{"formula": "La2Mo2C3", "sg": "C2/m", "xc": "r²SCAN", "mean distance between the molybdenum site and the 4 closest atoms [Å]": 2.073}